First-principles data

triclinic Hf7MnSrO16 (space group #1)
functional: PBE0
remark: the magnetic order is undecided
total magnetic moment per atom: 0.20 Bohr magnetons per atom

orthorhombic MoV9 (space group #65)
functional: DFT-r2SCAN
remark: the magnetic order is undecided
total magnetic moment per atom: 0.00 Bohr magnetons per atom